DFT results

CaVBr<sub>5</sub>Cl in P1, No. 1 was studied in r2SCAN+rVV10, where its energy of formation equals -1.69 eV/atom.